HgPb₃SeTe₃(010) surface (Amm2), d_slab = 6.1 Å / DFT-PBEsol / calculated bandgap energy 0.59 eV